Calculations on ReNiLaO$_{6}$ [P2$_{1}$/m] with PBEsol yield an average volume per atom of 12.5 Å³/atom.
Calculations on PdNiLa$_{2}$O$_{6}$ [P2$_{1}$/c] with r2SCAN yield an average volume per atom of 12.2 Å³/atom.
Calculations on BaGeN$_{2}$ [Cmce] with r2SCAN+rVV10 yield an average volume per atom of 16.4 Å³/atom.
With PBE, we obtain for MnBaSbF [P4/nmm] an average volume per atom of 24.5 Å³/atom.
Calculations on Nb$_{2}$Ti$_{4}$Te$_{6}$Se$_{3}$ [Cm] with r2SCAN+D4 yield an average volume per atom of 24.1 Å³/atom.
Calculations on BiSnAsTe [R$\bar{3}$m] with r2SCAN+rVV10 yield an average volume per atom of 28.9 Å³/atom.
With PBE, we obtain for VSrTe$_{3}$ [P6$_{3}$/mmc] an average volume per atom of 30.4 Å³/atom.
Calculations on AgCl$_{6}$ [R$\bar{3}$] with PBE yield an average volume per atom of 48.8 Å³/atom.